{"compound": "monoclinic HfO₂", "space_group": "P2₁/c, No. 14", "system": "hafnium-site niobium, most stable configuration of each charge state", "method": "r2SCAN", "remark": "not checked against measurements", "relaxation volume in charge state -1 with the Fermi level at the valence band maximum [Å^3]": 3.0, "trace of the relaxation volume tensor for q = -1, E_F at the CBM [Å^3]": 2.1}
{"compound": "HfZrO4", "space_group": "Pc", "system": "N on O's site next to Si on Hf's site, polar orthorhombic phase, Hf and Zr in alternate (001) planes, charge 0, spin 1/2, on the O site with 2 Hf and 1 Zr at a mean 2.11 Å, about C1 symmetry, nucleus: Hf with 6 O at 2.10 to 2.22 Å and 1 N at 2.25 Å, 2.25 Å from the atom with the most spin", "method": "r²SCAN on HSE06 geometries", "remark": "this charge is never the stable one; the isotropic part lacks core polarization", "A_iso(¹⁷⁷Hf) [MHz]": -22.9, "¹⁷⁷Hf dipolar HFC A_dip (A∥ = A_iso + 2A_dip) [MHz]": -0.72}
{"compound": "tetragonal SrTiO3", "space_group": "I4/mcm", "system": "Ir on Ti's site, charge 0, spin 1/2, about C1 symmetry, nucleus: O with 2 Ti at 1.88 to 2.03 Å and 2 Sr at 2.67 to 2.69 Å, 4.44 Å from the atom with the most spin", "method": "r²SCAN on HSE06 geometries", "remark": "some of the distortion may be the host's own", "electric quadrupole interaction constant eQV_zz/h of O-17 [MHz]": -0.77, "atomic spin population (Voronoi partitioning) [electrons]": 0.009}
{"compound": "zircon-type HfSiO₄", "system": "silicon-site phosphorus paired with an oxygen monovacancy, Q = 0, S = 1/2, point group ~Cs", "method": "DD-PBE0 on HSE06 geometries", "remark": "this charge is never the stable one", "total spin population on the Hf atoms [electrons]": 0.57, "total spin population on the O atoms [electrons]": 0.27, "total spin population on the P atoms [electrons]": 0.14, "total spin population on the Si atoms [electrons]": 0.02}
{"compound": "TiB₂", "space_group": "P6/mmm, No. 191", "system": "AlB₂-type phase, under pure shear stress on (101̄0) along [1̄21̄0]", "method": "RPBE", "true (Cauchy) shear stress when sheared by 1.4% [GPa]": 3.95, "true (Cauchy) shear stress when sheared by 3.5% [GPa]": 9.85, "true (Cauchy) shear stress when sheared by 7% [GPa]": 19.5, "true (Cauchy) shear stress when sheared by 10.5% [GPa]": 28.8, "true (Cauchy) shear stress when sheared by 14% [GPa]": 37.4, "true (Cauchy) shear stress when sheared by 17.5% [GPa]": 45.1}
{"compound": "InGaZnO₄ (amorphous, quench rate = 270 K/ps)", "system": "Zn atom (bonded to 4 O; 3.18 Å from the defect) at interstitial H (charge +1; as a hydroxyl; nearest metals Zn at 2.3 Å, Zn at 2.6 Å, In at 2.7 Å, Ga at 2.7 Å and Zn at 2.7 Å)", "method": "r2SCAN", "remark": "such values missed their lab check; a learned potential made the glass", "⁶⁷Zn quadrupolar coupling constant C_Q [MHz]": 25.9, "electric field gradient asymmetry parameter": 0.49}
{"compound": "reaction Ni(CH3C(CH2)CH3)Cl* → NiCl* + CH3C(CH2)CH3* on Al-terminated Ni2Al3(10-11)", "method": "rev-vdW-DF2", "remark": "this method puts whole depositions too far uphill", "ΔE of reaction with adsorbates at infinite separation [eV]": -0.39}
{"compound": "hydroxylated wz-ZnO(0001) (5.6 μ-OH nm⁻²)", "system": "C atom (bonded to O, and to O and Zn of the surface) of intact adsorbed CO, at a coverage of 0.92/nm²", "method": "HSE06 ΔSCF on r²SCAN+rVV10 geometries", "remark": "not checked against measurements; the slab has an unscreened polarization field; a bond of the surface opens", "C 1s binding energy minus that of C bonded to O in gaseous CO [eV]": -6.38}
{"compound": "NH2 adsorbed on bare Nb(110)", "system": "coverage 0.81 per nm², intact", "method": "rev-vdW-DF2", "shortest bond from adsorbate N to surface Nb [angstrom]": 2.25}
{"compound": "GaAs(100)-(2×2), ending in As dimers with one H each", "system": "etch step *Ga + *AsH + HF(g) + HF(g) → *Ga-F + *AsH-H + HF(g) (HF splitting its H-F bond over Ga and AsH, with a second HF as the proton's relay), 1.28 nm² cell", "method": "transition-state theory on rev-vdW-DF2//r²SCAN+rVV10", "remark": "not checked against measurements", "log10 of the first-order rate constant in s⁻¹ for reaction of the adsorbed reactant at 25 °C": -2.4, "log10 of the first-order rate constant in s⁻¹ for reaction of the adsorbed reactant at 250 °C": 3.8, "log10 of the first-order rate constant in s⁻¹ for reaction of the adsorbed reactant at 600 °C": 7.2}
{"compound": "defect complex of Sn_Ga and F near the interface of amorphous Al₂O₃ on amorphous InGaZnO₄", "system": "0.6 Å into the a-InGaZnO₄ from interface 1", "method": "HSE06", "remark": "one site in one model; one charge is only metastable; the glass itself may hold the carrier; the passivant doesn't stay bonded at the defect; includes a wider rearrangement of the stack; its depth differs with its charge; this method missed its lab check", "(+1/0) charge transition level above the a-InGaZnO₄ VBM [eV]": -0.85}
{"compound": "amorphous mixed oxide of indium, gallium and zinc in the atomic proportions 5:1:3", "system": "O atom (neighbours In at 2.08 Å (which has 5 O), In at 2.09 Å (5 O), Zn at 2.13 Å (3 O), In at 2.45 Å (6 O); 3.12 Å from the defect) at an O vacancy holding two H (charge 0; as two H on metals; the missing O was bonded to 2 In and 2 Zn; nearest metals In at 2.1 Å, Zn at 2.3 Å, In at 2.4 Å, Zn at 2.6 Å and Zn at 3.7 Å)", "method": "r2SCAN", "remark": "such values missed their lab check; a learned potential made the glass", "¹⁷O NMR quadrupolar coupling parameter C_Q [MHz]": 3.31, "electric field gradient asymmetry parameter": 0.25}
{"compound": "Ir(111) with a quarter monolayer of O adsorbed at fcc hollows in a (2×2) pattern", "system": "C atom (in C7H9Ru; bonded to 3 C and Ru) of the adsorbed product of the step Ru(EtCp)2 → Ru(EtCp)* + EtCp*, at a coverage of 0.98/nm²", "method": "r²SCAN on r²SCAN+rVV10 geometries", "remark": "the product may have lower forms", "ground-state partial charge on C from Bader analysis [e]": -0.15, "Bader charge on core-ionised C, counting the hole's positive charge [e]": -1.20, "adsorbate's uptake of Bader electrons in response to core ionisation (overstates the charge transfer)": 0.86}
{"compound": "initially unpassivated cobalt (0001) surface with hydrogen adsorbed to an areal density of 4.8 atoms/nm²", "system": "surface unit cell of 0.63 nm²", "method": "r²SCAN+rVV10", "n_bb,broken per simulation cell": 0}
{"compound": "amorphous In-Ga-Zn oxide (In:Ga:Zn = 1:3:6)", "system": "O atom (bonded to 4 Zn; 3.26 Å from the defect) at an O vacancy holding one H (charge +1; as H on metal; the missing O was bonded to 1 Ga and 3 Zn; nearest metals Zn at 1.8 Å, Zn at 1.8 Å, Zn at 2.7 Å, Zn at 2.9 Å and Ga at 2.9 Å)", "method": "LAK on r²SCAN geometries", "remark": "such values missed their lab check; a learned potential made the glass; includes a lasting rearrangement of the glass", "¹⁷O NMR quadrupolar coupling parameter C_Q [MHz]": -1.47}
{"compound": "cleavage of AlH(CH₃)₂* into Al(CH₃)₂* + H* on a RuAl(100) slab terminated by Al and pre-covered by 6.5 CH₃ per nm²", "system": "1.07 nm² surface supercell", "method": "optB88-vdW//rev-vdW-DF2", "remark": "the same calculation in rev-vdW-DF2 missed its lab check on clean surfaces' barriers; the barrier may be too high, as the path starts above the reactants' lowest state; the layer rearranges into a higher form than its reference, and a lower one may exist", "activation energy from the adsorbed reactant [eV]": 1.57, "E_a,app (from the gas-phase reactant) [eV]": 0.38, "change in transition-state energy from the clean surface, with both energies relative to the gas [eV]": 1.31}
{"compound": "In-Zn-O in the amorphous phase (In:Zn at. ratio 1:2)", "system": "O atom (bonded to 1 In and 3 Zn; 2.99 Å from the defect) at an O vacancy (charge +2; the missing O was bonded to 2 In and 2 Zn; nearest metals Zn at 2.2 Å, In at 2.5 Å, Zn at 2.6 Å, In at 2.6 Å and Zn at 3.3 Å)", "method": "r2SCAN", "remark": "such values missed their lab check; a learned potential made the glass", "¹⁷O NMR quadrupolar coupling parameter C_Q [MHz]": 2.98, "electric field gradient asymmetry parameter": 0.54}
{"compound": "glassy Nb₂O₅", "system": "reaction Nb-O + H2S → Nb-SH + H-O of one molecule with one Nb-O bond, one 1.94 Å bond taken as typical, in a 166° Nb–O–Nb linkage with 7 O on the attacked Nb and 2 Nb on the leaving-group O, on reaching the transition state", "method": "r²SCAN+rVV10", "remark": "a learned potential made the glass; other bonds change too; the attacked bond doesn't fully break", "net Bader charge of the niobium atom under attack [e]": 2.79, "Bader charge of the leaving oxygen [e]": -1.14, "AIM charge on the sulfur atom from the reactant molecule [e]": -0.28, "Bader charge of the transferred hydrogen [e]": 0.37}
{"compound": "aqueous oxidation of the Si-C bond of Si(OH)F₂-CH₃ (a cluster model of a low-k organosilicate) by HO₂⁻", "system": "3 additional explicit water molecules, 1 M etchant, stepwise oxidation", "method": "PBE0-D3(BJ)/SMD//B3LYP-D4", "remark": "this method missed its lab check", "G_rel of the reactant complex (RC) at 25 °C, with the infinitely separated reactants set to zero [kJ mol⁻¹]": -21.8, "ΔG_TS1 relative to the sum of the isolated reactants (Si–O bond making, T = 25 °C) [kJ mol⁻¹]": 24.2, "ΔG of the adduct intermediate with respect to the separate reactants at 25 °C [kJ mol⁻¹]": -4.6, "Gibbs energy of the second transition state relative to the separated reactants (C-O forms, Si-C breaks and O-O breaks, 25 °C) [kJ/mol]": 79.1, "free energy of the product complex with respect to the isolated reactants at 25 °C [kJ mol⁻¹]": -351.5}
{"compound": "w-AlN", "system": "nitrogen-site carbon paired with aluminum-site magnesium, charge +1, spin 1/2, about C1 symmetry, nucleus: N with 1 C at 1.59 Å and 3 Al at 1.83 to 1.99 Å, 1.59 Å from the atom with the most spin", "method": "HSE06", "remark": "this charge is never the stable one", "¹⁴N HFC principal value A_ii (lowest in magnitude) [MHz]": -2.55, "principal component of A(¹⁴N) with the second-largest magnitude [MHz]": -3.38, "principal ¹⁴N hyperfine coupling constant of largest magnitude [MHz]": 12.2, "core polarisation term of the ¹⁴N isotropic HFCC [MHz]": -4.18}
{"compound": "C_Si defect near the SiO₂/4H-SiC interface, polar-face model 3", "system": "1.7 Å deep in a-SiO₂ on Si-face 4H-SiC (0001), interface 1, 4 O neighbours", "method": "HISS", "remark": "one site in one model; one charge is only metastable; the same calculation in HSE06 missed its lab check", "ε(0/-1) − E_VBM, 4H-SiC [eV]": 4.80, "ε(0/-2) − E_VBM, 4H-SiC [eV]": 3.86}
{"compound": "GaMe3 adsorbed on bare 4H-SiC(11-20)", "system": "non-dissociative adsorption, θ = 0.93 nm⁻²", "method": "HSE06-D3//r²SCAN+rVV10", "remark": "the same calculation in r2SCAN+rVV10 missed its lab check; partly dissociated, with a bond stretched by over 18%; at best metastable, as a reacted form is lower in r2SCAN+rVV10", "adsorption energy, negative when adsorption is favourable [eV]": -2.80}
{"compound": "unmodified β-Mo₂N(001) surface", "system": "etch step XeF2(g) → F (on 1 Mo) + XeF (near the surface, with no covalent bond to it) (XeF2 breaking its Xe-F bond), surface unit cell of 1.44 nm²", "method": "rev-vdW-DF2//r²SCAN+rVV10", "remark": "not checked against measurements; its electronic state is in doubt; r2SCAN+rVV10's magnetism here may be an artefact; the surface is metastable, as it has a lower form", "reaction energy ΔE_r from the isolated reactants to the product [eV]": -3.62}
{"compound": "gaseous TaCl4(NiPr2)", "system": "name: tetrachloro(diisopropylamido)tantalum", "method": "r²SCAN-D4//ωB97X-D3(BJ)", "remark": "not checked against measurements; the ion is at best metastable", "IE_ad [eV]": 7.97}
{"compound": "gaseous Ga(OEt)3", "system": "name: triethoxogallium", "method": "binary-encounter-Bethe (BEB) theory on Hartree-Fock orbitals with an ωB97M-V threshold", "remark": "this method missed its lab check", "σ_max (total electron-impact ionization) [Å²]": 22.8}
{"compound": "ferroelectric Ta₂Bi₂SrO₉", "system": "oxygen-site nitrogen, lattice site of multiplicity 8 and Wyckoff letter b, bonded to 1 Ta, bond lengths averaging 1.89 Å", "method": "r²SCAN with HSE06 band edges", "remark": "such peaks were too low in GaN; this method missed its lab check on levels", "PL band maximum ħω_max for radiative capture of a CBM electron in charge state 0 [eV]": 1.14}
{"compound": "the reaction Rh(CH2CHCHCH2)(Cp)* → Rh(cyclo[CCHCHCHCH])(CH2CHCHCH2)* + H* on Rh(211) precovered with 1.7 (Cp) per nm²", "system": "1.78 nm² cell", "method": "harmonic transition-state theory on r²SCAN+rVV10//rev-vdW-DF2", "remark": "the same calculation in rev-vdW-DF2 missed its lab check on clean surfaces' barriers; the layer rearranges into a higher form than its reference, and a lower one may exist; the search may have missed a lower arrangement of the layer; the slab's lower magnetic state isn't used; may be too fast, as any rise to the separated fragments isn't counted", "base-10 logarithm of the forward reaction rate constant in s⁻¹ at 200 °C": 9.5, "base-10 logarithm of the forward reaction rate constant in s⁻¹ at 300 °C": 10.1, "base-10 logarithm of the forward reaction rate constant in s⁻¹ at 400 °C": 10.6, "decadic logarithm of the reactive sticking coefficient at 300 °C in the absence of blocking by the layer": 0.0}
{"compound": "O dangling bond (backed by one Si) near the interface of amorphous SiO₂ on monolayer MoS₂", "system": "0.8 Å into the a-SiO₂ from interface 2", "method": "r²SCAN+rVV10", "remark": "one site in one model; a metastable level in HSE06; includes a wider rearrangement of the stack; the same calculation in HSE06 missed its lab check", "defect level (+1/0) above the valence band edge of monolayer MoS₂ [eV]": 0.56, "defect level (0/-1) above the valence band edge of monolayer MoS₂ [eV]": 0.47}
{"compound": "interstitial O near the a-Al₂O₃/a-In₃GaZn₂O₈ interface", "system": "2.4 Å into the amorphous In3GaZn2O8 from interface 1, bonded to 2 Ga + 1 O at charge +2, bonded to 2 Ga + 1 Zn at charge -2, Fermi level at the VBM of amorphous In3GaZn2O8, against O2 molecules", "method": "HISS", "remark": "one site in one model; not converged with the cell's size; its depth differs with its charge; not checked against measurements", "E^f (q = -2) [eV]": 5.33}
{"compound": "In-Ga-O in the amorphous phase (In:Ga at. ratio 2:1)", "system": "O atom (neighbours Ga at 1.97 Å (which has 6 O), In at 2.06 Å (5 O), In at 2.22 Å (6 O), Ga at 2.30 Å (5 O); 2.05 Å from the defect) at an O vacancy (charge +2; the missing O was bonded to 2 In and 1 Ga; nearest metals In at 2.2 Å, In at 2.2 Å, Ga at 2.9 Å, In at 3.1 Å and Ga at 3.2 Å), broadening = 1 eV, energy calibrated to expt. ZnO peak", "method": "LAK with a full core hole on r²SCAN geometries", "remark": "such values missed their lab check; a learned potential made the glass", "onset energy of the oxygen K-edge NEXAFS spectrum at the 0.25 Mb level [eV]": 531.15, "centre of gravity of the oxygen K-edge X-ray absorption spectrum over 528–548 eV [eV]": 538.54, "X-ray absorption peak energy E_p (O K edge, 1st of 3 peaks) [eV]": 534.6, "O K-edge XAS peak position (peak 2 of 3) [eV]": 538.5, "energy of the 3rd of 3 absorption maxima at the oxygen K edge [eV]": 541.8}
{"compound": "layered hexagonal Zn₀.₆₇Mg₀.₃₃O with Ga donors on 8.33% of the cation sublattice and compensating metal-site vacancies on 4.17% of it, flat layers imposed", "system": "fully relaxed, single Zn₂₆Mg₁₆Ga₄O₄₈ SQS", "method": "r²SCAN+rVV10", "mean Bader charge on Zn atoms [e]": 1.30, "mean Bader charge on Mg atoms [e]": 1.74, "mean Bader charge on Ga atoms [e]": 1.94, "mean Bader charge on O atoms [e]": -1.45}
{"compound": "In-Ga-O in the amorphous phase (In:Ga at. ratio 3:1)", "system": "In atom (bonded to 5 O; 3.66 Å from the defect) at an O vacancy holding two H (charge 0; as two H on metals; the missing O was bonded to 3 In and 1 Ga; nearest metals In at 2.1 Å, Ga at 2.2 Å, In at 2.3 Å, In at 2.4 Å and In at 3.3 Å)", "method": "r2SCAN", "remark": "such values missed their lab check, which had only other elements; a learned potential made the glass", "¹¹⁵In NQCC (C_Q) [MHz]": 261, "electric field gradient asymmetry parameter": 0.60}